Simulation summary

With HSE06+D3, we obtain for BSe (boron monoselenide) (space group R3̄m, no. 166) a formation energy of -0.24 eV/atom.
With r²SCAN, we obtain for Pd₄SiSb (space group Pnma, no. 62) a formation energy of -0.56 eV/atom.
Calculations on In₂ZnCu₂S₅ (space group C222₁, no. 20) with r²SCAN yield a formation energy of -0.71 eV/atom.
Experimentally, PbTiO3 (P4mm) has a formation enthalpy of -1198.7 kJ/mol, or -2.4847 eV/atom (macedonite, 298.15 K). Calculations on tetragonal lead titanium oxide (space group P4mm, no. 99) with B3LYP yield a formation energy of -2.54 eV/atom.
With HSE, we obtain for Zn2TaN3 (space group P31m) a formation energy of -0.49 eV/atom.
With r²SCAN, we obtain for ScTlTe₂ (space group R3̄m, no. 166) a formation energy of -1.09 eV/atom.
Calculations on ordered ZnSe₀.₂₅S₀.₇₅ (space group I4̄2m, no. 121) with HSE yield a formation energy of -0.94 eV/atom.
With r²SCAN, we obtain for MoScO₂ (space group P2/c, no. 13) a formation energy of -2.38 eV/atom.
With r²SCAN+rVV10, we obtain for Pr₆P₅ (space group C2/m, no. 12) a formation energy of -1.62 eV/atom.
With r²SCAN+rVV10, we obtain for Sn₃Zn₄K₃Rb₃Se₁₃ (space group R3m, no. 160) a formation energy of -0.94 eV/atom.
Calculations on CrHfB₄ (space group Cmmm, no. 65) with r²SCAN yield a formation energy of -0.69 eV/atom.
With GGA-PBEsol, we obtain for AuTi₃O (space group Pm3̄m, no. 221) a formation energy of -1.40 eV/atom.
With r²SCAN, we obtain for MnSc₃C₄ (space group Immm, no. 71) a formation energy of -0.55 eV/atom.
With r²SCAN+rVV10, we obtain for LaZnPO (space group P4/nmm) a formation energy of -2.12 eV/atom.
Calculations on TiAsTe (space group Immm) with r²SCAN+rVV10 yield a formation energy of -0.79 eV/atom.
Calculations on Ir₂Ni₈Ge (space group C2/m, no. 12) with r²SCAN yield a formation energy of -0.06 eV/atom.
With r²SCAN, we obtain for Ag₂Mg₂Li (space group I4/mmm, no. 139) a formation energy of -0.15 eV/atom.
With r²SCAN+rVV10, we obtain for trirutile-type nickel tantalate a formation energy of -2.74 eV/atom.
Calculations on AlKRb₂P₂ (space group Ibam, no. 72) with r²SCAN+rVV10 yield a formation energy of -0.63 eV/atom.
Calculations on Zr2MoO6 (space group P-1) with r²SCAN+U yield a formation energy of -3.17 eV/atom.
Calculations on Ga₂BaSiS₆ (space group P1, no. 1) with r²SCAN yield a formation energy of -1.23 eV/atom.
With r²SCAN, we obtain for In₅Ag₃Ca₂ (space group Cmc2₁, no. 36) a formation energy of -0.35 eV/atom.
Calculations on Hf₂ScN₃ (space group P3̄m1, no. 164) with r²SCAN yield a formation energy of -2.06 eV/atom.
Calculations on Pd₉Ti₂Y (space group P4/mmm, no. 123) with r²SCAN yield a formation energy of -0.74 eV/atom.
With HSE, we obtain for LaTa₂SbP₄O₂₄S₂ (space group P1, no. 1) a formation energy of -2.28 eV/atom.
With r²SCAN, we obtain for SnCe₂O₂ (space group I4/mmm, no. 139) a formation energy of -2.74 eV/atom.
Calculations on SrGe₄O₉ (space group P321, no. 150) with HSE yield a formation energy of -1.96 eV/atom.
With r²SCAN, we obtain for Hf₄SrN₅ (space group I4/m, no. 87) a formation energy of -1.63 eV/atom.
With r²SCAN, we obtain for CaGe₇P₁₀ (space group P1, no. 1) a formation energy of -0.11 eV/atom.
With r²SCAN, we obtain for VAgRb₂Te₄ (space group Fddd, no. 70) a formation energy of -0.74 eV/atom.
Calculations on Ca3Bi2O (space group Cmcm) with r²SCAN+rVV10 yield a formation energy of -1.69 eV/atom.
With r²SCANh, we obtain for MoCu₂O₄ (space group Fddd, no. 70) a formation energy of -1.36 eV/atom.